Crystal & Space group & System & Functional & Remark & Result \\
\hline
strontium hafnium antimonide (SrHfSb$_2$) & No. 166 & (10-14) facet & DFT (r2SCAN) & - & workfunction 3.86 eV \\
Pr2InTe & Cmcm & - & r2SCAN+rVV10 & 4f moments left out & total magnetic moment per atom 0.00 μB per atom \\
spinel zinc rhodium oxide & - & - & DFT (r2SCAN) & - & bulk elastic modulus 201 GPa \\
Sc$_2$OsRh intermetallic & No. 225 & - & DFT-PBEsol & - & volume per atom 16.1 Å³ per atom \\
calcium magnesium titanium oxide (CaMgTi$_2$O$_6$) & No. 146 & - & hybrid DFT (HSE06) & - & volume per atom 11.0 Å³ per atom \\
Cs$_3$Ag$_3$Bi$_2$ intermetallic & No. 166 & - & DFT (r2SCAN) & - & total magnetic moment per atom 0.00 μB per atom \\
Sr$_2$Pb(AsO$_4$)$_2$(11-23) & No. 166 & - & DFT-PBEsol & - & E$_{surf}$ 0.59 J m-2 \\
ordered InSb$_{0.75}$P$_{0.25}$ & No. 25 & - & hybrid DFT (HSE06) & - & calculated band gap 0.25 eV \\
ThCr2Si2-type YIr$_2$Si$_2$(001) & - & - & RPA, on RPBE's structures & - & RPA adsorption energy of CO -1.11 eV \\
B1 barium telluride(100) & - & - & r2SCAN+rVV10 & - & E$_{surf}$ 0.38 J m-2 \\
YOsB4 & Pbam & (211) surface & r2SCAN+rVV10 & - & workfunction 4.31 eV \\
cesium lanthanum cadmium selenide (CsLaCdSe$_3$) & No. 63 & - & hybrid DFT (HSE06) & - & volume per atom 35.0 Å³ per atom \\